Simulation summary

r2SCAN run on NiCu₃Al₃ (112̄0) [No. 160], 5.4 Å film finished: average nearest-neighbor distance ⟨d_NN⟩ = 2.420 Å, vertical distance between the film's topmost and bottommost nuclei = 4.093 Å, shortest interatomic distance d_min = 2.328 Å
r2SCAN run on V2Ir9Ni [P4/mmm], neutral Ir vacancy (site 2 of 4), 48-atom cell, from the pure elements finished: E_form = 3.02 eV
r2SCAN+D3(BJ) run on Te₂O₃F₂ [No. 2], isolated sheet, 1 layer finished: ionization potential = 7.57 eV
PBEsol run on Ca₃RhGa₃Ge₂ (101̄0) [No. 189], 11.9 Å film finished: specific surface energy = 0.99 J m-2
PET-OMat-S (machine-learned potential) run on Nb2W4PtAl [Pm] finished: G_VRH = 98.55 GPa, Young's modulus (Voigt–Reuss–Hill average) = 258.6 GPa, highest Gamma-point phonon wavenumber of the calculated cell = 323.4 cm^-1, ΔH_mix relative to W₆PtAl (Pm3̄) and Nb₆PtAl (Pm3̄) = -8.131 meV atom⁻¹, Poisson's ratio (Voigt–Reuss–Hill average) = 0.312, longitudinal sound velocity v_l (polycrystalline) = 4.992 km/s
MVS run on ZrNi₂Ga, (110) thin film, about 8 Å thick, with Ge for the outermost Ga finished: work function = 3.78 eV
HISS run on HfTa₂Nb₃N₆ [No. 187] finished: D(E) averaged from about 0.4 eV below to about 0.4 eV above E_F = 0.134 states/eV per atom
HSE06 run on BaOsTeO₆ [No. 149], neutral native O interstitial, 27-atom cell, from the pure elements (remark: doubtful: it includes the strain energy of another functional's geometry) finished: E_form = 2.06 eV
r2SCAN run on Hf₅Cr₃Zn₄N₄ [No. 8] (remark: doubtful: the cells may differ in a second way, such as a distortion that only some of them made, so their differences needn't come from the stated change) finished: density ρ = 10.12 g/cc, average nearest-neighbor distance ⟨d_NN⟩ = 2.257 Å, cell parameter a = 26.78 Å, b = 3.123 Å, lattice constant c = 5.374 Å, conventional-cell β = 94.09 °
r2SCAN run on ordered K₀.₅Na₀.₅CuTe (112̄0) [No. 164], 11.0 Å film finished: average nearest-neighbor distance ⟨d_NN⟩ = 2.728 Å, vertical distance between the film's topmost and bottommost nuclei = 9.272 Å, shortest interatomic distance d_min = 2.427 Å
r2SCAN run on Mg₂ZnSi (010) [No. 38], 9.7 Å film (remark: doubtful) finished: D(E) averaged from about 0.2 eV below to about 0.2 eV above E_F = 0.315 states/eV per atom
HSE06 run on In3NP2 [Cm], neutral N vacancy (site 1 of 2), 36-atom cell finished: computed largest spacing between adjacent energy levels near the Fermi level = 0.379 eV, computed E_gap (HOMO-LUMO) = 0.000 eV
r2SCAN run on Ti₄NbN₄ (100) [No. 87], 13.3 Å film finished: average nearest-neighbor distance ⟨d_NN⟩ = 2.036 Å, vertical distance between the film's topmost and bottommost nuclei = 12.70 Å, shortest interatomic distance d_min = 1.916 Å
r2SCAN run on V6IrGa [Pm-3], Li substituting for Ga, 1 in 4 finished: substitutional energy = 2.59 eV
PET-MAD-S 1.6 (machine-learned potential) run on KAgF3 [Pnma] finished: formation enthalpy = -2.07 eV per atom
LDA run on Ta2CSeTe [P3m1], P substituting for C, 1 in 7 (remark: doubtful: it includes the strain energy of another functional's geometry) finished: substitutional energy = 0.41 eV